Calculated properties

| formula | case | functional | remark | net spin on the atom (in its Voronoi cell) [electrons] | net p spin on the atom (in its PAW sphere) [electrons] | net d spin on the atom (in its PAW sphere) [electrons] |
|---|---|---|---|---|---|---|
| ferroelectric orthorhombic HfO<sub>2</sub> | Al at the Hf position paired with F at the O position, charge -1, spin 1/2, on the O site with 3 Hf at a mean 2.10 Å, about C1 symmetry, nucleus: Hf with 7 O at 2.06 to 2.27 Å, 3.46 Å from the atom with the most spin | HSE | this charge is never the stable one; the electron may be partly the host's own | 0.060 | 0.001 | 0.048 |